Computed values

We ran HSE on C on N's site next to a vacancy of N in wurtzite AlN [P63mc] and found that its pair binding energy (positive if bound) for E_F = E_v + E_g/2 is 0.77 eV, its pair binding energy (positive if bound) for n-type limit, E_F = E_c is -0.29 eV and its pair binding energy (positive if bound) for neutral pair from neutral constituents is 3.32 eV. When the S(C)–Ga(Si) center in 4H-silicon carbide is calculated with HSE, the pair binding energy (positive if bound) for p-type limit, E_F = E_v is 1.15 eV, the pair binding energy (positive if bound) for E_F = E_v + E_g/2 is 1.38 eV, the pair binding energy (positive if bound) for n-type limit, E_F = E_c is 0.60 eV and the pair binding energy (positive if bound) for neutral pair from neutral constituents is 3.52 eV. When the Nᵢ–S(O) center in monoclinic hafnium oxide [P2₁/c] is calculated with r²SCAN (remark: S_O–N_i(-1) can rearrange into a lower defect; S_O–N_i can rearrange into a lower defect; N_i can rearrange into a lower defect; a level of S_O–N_i may be missing), the pair binding energy (positive if bound) for (S(O)-Nᵢ)⁻¹ from S(O)⁰ + Nᵢ⁻¹ is 0.05 eV. When the Mg(B)–Mg(B) center in h-boron nitride is calculated with HSE (remark: Mg_B–Mg_B(+2) can rearrange into a lower defect; the host may rearrange around Mg_B–Mg_B(+2); Mg_B–Mg_B can rearrange into a lower defect), the pair binding energy (positive if bound) for (Mg(B)-Mg(B))⁺² from Mg(B)⁺¹ + Mg(B)⁺¹ is 1.95 eV. We ran r²SCAN on the Cuᵢ–Ga(Si) center in diamond cubic silicon [Fd3̄m] and found that its pair binding energy (positive if bound) for (Ga(Si)-Cuᵢ)⁰ from Ga(Si)⁻¹ + Cuᵢ⁺¹ is 0.54 eV. We ran HSE on Hf on Si's site next to Hf on Si's site in alpha-quartz SiO2 [P3221] and found that its pair binding energy (positive if bound) for p-type limit, E_F = E_v is 0.31 eV, its pair binding energy (positive if bound) for E_F = E_v + E_g/2 is -0.27 eV, its pair binding energy (positive if bound) for n-type limit, E_F = E_c is 0.40 eV and its pair binding energy (positive if bound) for neutral pair from neutral constituents is -0.27 eV. When Si on Al's site next to a vacancy of Al in alpha-Al2O3 [R-3c] is calculated with HSE (remark: Si_Al–v_Al(-4) may not be converged; Si_Al–v_Al can rearrange into a lower defect; some electrons of Si_Al(-3) may be the host's own; v_Al can rearrange into a lower defect), the pair binding energy (positive if bound) for n-type limit, E_F = E_c is -0.95 eV. We ran HSE on the W(Hf)–F(O) center in ordered Hf₀.₅Zr₀.₅O₂ [Pc] (ordered mixed crystal) and found that its pair binding energy (positive if bound) for (F(O)-W(Hf))⁺³ from F(O)⁺¹ + W(Hf)⁺² is -0.41 eV, its pair binding energy (positive if bound) for (F(O)-W(Hf))⁺² from F(O)⁺¹ + W(Hf)⁺¹ is -0.24 eV, its pair binding energy (positive if bound) for (F(O)-W(Hf))⁺¹ from F(O)⁺¹ + W(Hf)⁰ is 0.00 eV, its pair binding energy (positive if bound) for (F(O)-W(Hf))⁰ from F(O)⁺¹ + W(Hf)⁻¹ is 0.32 eV and its pair binding energy (positive if bound) for (F(O)-W(Hf))⁻¹ from F(O)⁺¹ + W(Hf)⁻² is 0.62 eV. We ran HSE on the V(Ga)–Mg(Ga) center in zinc-blende gallium arsenide [F4̄3m] (remark: Mg_Ga–v_Ga(0) can rearrange into a lower defect; the host may rearrange around Mg_Ga–v_Ga(0); Mg_Ga–v_Ga can rearrange into a lower defect; v_Ga can rearrange into a lower defect) and found that its pair binding energy (positive if bound) for p-type limit, E_F = E_v is 0.91 eV and its pair binding energy (positive if bound) for neutral pair from neutral constituents is 0.91 eV. We ran PBE0 on S on O's site next to interstitial Li in β-Ga2O3 [C2/m] (remark: S_O–Li_i(+5) may not be converged; S_O(+4) may not be converged; the host may rearrange around S_O(+4)) and found that its pair binding energy (positive if bound) for (S(O)-Liᵢ)⁺⁵ from S(O)⁺⁴ + Liᵢ⁺¹ is -1.05 eV. We ran HSE on Fe on Ga's site next to Li on Ga's site in wurtzite GaN [P63mc] and found that its pair binding energy (positive if bound) for p-type limit, E_F = E_v is 0.41 eV, its pair binding energy (positive if bound) for E_F = E_v + E_g/2 is 0.09 eV, its pair binding energy (positive if bound) for n-type limit, E_F = E_c is -0.35 eV and its pair binding energy (positive if bound) for neutral pair from neutral constituents is 0.32 eV. When the Fᵢ–C(O) center in m-zirconia is calculated with r²SCAN (remark: C_O–F_i(+3) can rearrange into a lower defect; C_O–F_i can rearrange into a lower defect; the host may rearrange around C_O(+4); F_i can rearrange into a lower defect), the pair binding energy (positive if bound) for (C(O)-Fᵢ)⁺³ from C(O)⁺⁴ + Fᵢ⁻¹ is 2.24 eV.